Simulation summary

1. hexagonal MoP (molybdenum monophosphide) (P6̄m2, no. 187), Bᵢ, in equilibrium with B₂H₆ and H₂ at 1 bar each, compound phases excluded: r²SCAN+rVV10 on rescaled r²SCAN geometries (remark: not checked against measurements) log₁₀ solubility of B (B/host atomic ratio) at 100 °C -25.7, log₁₀ solubility of B (B/host atomic ratio) at 400 °C -12.0, log₁₀ solubility of B (B/host atomic ratio) at 800 °C -5.5
2. hexagonal AlCTa₂ (P6₃/mmc, no. 194), Bᵢ, B on the C site with the host atom pushed off it, p(B₂H₆) = p(H₂) = 1 bar, assuming no compound formation: DFT-r2SCAN (remark: not checked against measurements; the lowest interstitial has a host atom off its site, which may take a high barrier to reach; in the undisturbed crystal it would dissolve less, bind to vacancies more strongly and perhaps move faster) log₁₀ solubility of B (B/host atomic ratio) at 100 °C -6.7
3. tetragonal Ti₂N (dititanium nitride) (P4₂/mnm, no. 136), Bᵢ, in equilibrium with B₂H₆ and H₂ at 1 bar each, compound phases excluded: r²SCAN+rVV10 on rescaled r²SCAN geometries (remark: not checked against measurements; beyond the dilute limit, so only a formal value) log₁₀ solubility of B (B/host atomic ratio) at 100 °C -0.1, log₁₀ solubility of B (B/host atomic ratio) at 400 °C 2.5, log₁₀ solubility of B (B/host atomic ratio) at 800 °C 3.8
4. cubic PtAl₂ (platinum dialuminide) (Fm3̄m, no. 225), Bᵢ, B on the Pt site with the host atom pushed off it, p(B₂H₆) = p(H₂) = 1 bar, assuming no compound formation: RPBE on rescaled r²SCAN geometries (remark: not checked against measurements; the lowest interstitial has a host atom off its site, which may take a high barrier to reach; in the undisturbed crystal it would dissolve less, bind to vacancies much more strongly and perhaps move faster; beyond the dilute limit, so only a formal value) log₁₀ solubility of B (B/host atomic ratio) at 800 °C -0.7